According to PBEsol on r²SCAN+rVV10 geometries, a rutile cell of 16 TiO2 formula units in which 1 La and 1 V occupy Ti sites (lowest arrangement found, stress-free, space group P1, the ideal rutile cell's axes a ≤ b) (remark: not checked against measurements; the rutile cell is partly reconstructed; the rutile cell can't hold a distortion that may lower it) has a mean Born effective charge of La along a of 4.12 e, a mean Born effective charge of La along b of 4.19 e, a mean Born effective charge of La along c of 5.60 e, a mean Born effective charge of O along a of -2.86 e, a mean Born effective charge of O along b of -2.87 e and a mean Born effective charge of O along c of -3.52 e.